Simulation summary

- AgCuCdSiTe4 in I-4, +2% biaxial strain in the (110) plane: r2SCAN (remark: without LO-TO splitting) highest zone-center phonon 337 cm-1
- SrBiSbSnO₆ in R3: HSE06 theoretical band gap 3.3 eV
- AlCrF₆ in R3̄: HSE12s elastic Debye temperature 560.0 K
- YK₂O₆I in Fm3̄m, (001) in-plane biaxial strain of +2%: HSE06+BSE binding energy of the lowest direct exciton 1.272 eV, refractive index at 589 nm with excitons 1.931
- Ti2VAg in P42/mmc: PBEsol (remark: without LO-TO splitting) highest zone-center phonon 335 cm-1
- ZrNb₄S₉Te in P3m1: PET-OMat-S (machine-learned potential) (remark: doubtful: it includes the strain energy of another functional's geometry) formation energy -1.0 eV/atom
- AlAuO₂ in P6₃/mmc, same cell size and shape as AuRhO₂: rSCAN theoretical smallest direct gap 2.597 eV
- Be2Zn5S5Te2 in R3m: HSE06 electron effective mass 0.22 m_e
- CaHP in Pnma: PBEsol (remark: doubtful) mean electronic relative permittivity 8.348, long-wavelength refractive index (mean over directions) 2.889
- Pt₂W in Immm, at 4 GPa: PBEsol (remark: without LO-TO splitting) highest zone-center phonon 195 cm-1
- AlGaLa in C2/m: MACE-MPA-0 (machine-learned potential) lowest optical phonon at the zone centre (negative if imaginary) 67.94 cm⁻¹
- CdScLaHg in F4̄3m: PET-OMat-S (machine-learned potential) lowest optical phonon at the zone centre (negative if imaginary) 57.28 cm⁻¹